Formula; Symmetry; Case; Theory; Remark; Result
trigonal Ca₁₀O₂₆P₆; P3̄; point defect V_{P}⁰, P-rich; r²SCAN; -; "formation energy before geometry optimization 16.80 eV; ΔM_tot 1 μB"
β-Ga2O3; C2/m; Cl on O's site next to interstitial H; r²SCAN; -; binding energy E_b (> 0 is attractive) for Cl_{O}⁺ + Hᵢ⁺ ⇌ (Cl_{O}–Hᵢ)²⁺ -0.34 eV
tetragonal V₂ZrCaO₈; I4̄m2; point defect La_{Ca}; HSE; further charges may be stable; "ε(+/0) − E_v 3.46 eV; donor ionization energy (+/0) 0.52 eV"
orthorhombic LaS₂ (lanthanum disulphide); Pnma; point defect F_{S}, Wyckoff 4c, x = 0.1, y = 0.25, z = 0.66; r2SCAN with HSE06 band edges; -; "no-phonon line energy for hole trapping by the defect in charge state -1 0.76 eV; Franck-Condon shift d_FC for capture of a hole by a center of charge -1 0.49 eV; avg. phonon energy (h⁺ capture at q = -1) 19 meV; lower bound on the HR factor for hole capture at charge -1 25.1; classical energy barrier for hole capture by multiphonon emission at charge -1 0.04 eV"
rhombohedral HfP₂Se₆; R3; -; HSE; -; computed single-layer band gap 2.67 eV
inverse perovskite InTi₃C(100); -; terminated by Ti₂C over TiIn; r²SCAN; -; E_vac − E_F 4.19 eV
monoclinic Ga₇InN₈; Cm; substitutional vanadium impurity at the Ga site, 4b site (0.25, 0.25, 0.5); r2SCAN with HSE06 band edges; further charges may be stable; full width at half maximum of the emission band at room temperature for electron capture at charge +2 0.51 eV
Cu2MgO3; Pmmn; (100) surface, ending in Cu2MgO3 over Cu2MgO3; r²SCAN; -; "outward displacement of the outermost Cu atoms relative to the slab centre -0.02 Å; outward displacement of the outermost O atoms relative to the slab centre 0.01 Å; outward displacement of the outermost Mg atoms relative to the slab centre -0.03 Å"